With LAK, we obtain for a (110)-oriented SrCaTe2 surface [P4/mmm] (16.2 Å thick film) (remark: doubtful: it includes the strain energy of another functional's geometry) a surface energy of 0.32 J/m2.

Calculations on a (11-20)-oriented surface of AgInSe2 (silver indium selenide) [P3m1] (4.3 Å thick film) with DFT (PBEsol) yield a surface energy of 0.20 J/m2.

Calculations on a (0001)-oriented surface of Y2O3 (yttrium oxide) [R-3c] (7.6 Å thick film) with DFT (PBE) yield a surface energy of 1.33 J/m2. Experiment gives Y2O3 (cubic, Ia-3) a mean surface energy of 1.66 J/m² (surface enthalpy).

Calculations on a (11-20)-oriented WC-type molybdenum mononitride surface (4.3 Å thick film) with DFT (r2SCAN) (remark: doubtful: it includes the strain energy of another functional's geometry) yield a surface energy of 2.21 J/m2.